DFT results

Task: estimate the PET-OMat-S (machine-learned potential) result for Hf2Zr3Ti5Zn10 (space group I4mm).
Answer: energy of mixing ΔE_mix (reference states: HfZr₄Zn₅ and HfTi₄Zn₅, both in space group P4/mmm) 8.670 meV atom⁻¹